First-principles data

ordered Mg$_{0.5}$Zn$_{0.5}$O (space group #31) by rigid-ion Morse (force field) => Voigt–Reuss–Hill shear modulus 34.08 GPa, Young's modulus E in the Hill approximation 94.22 GPa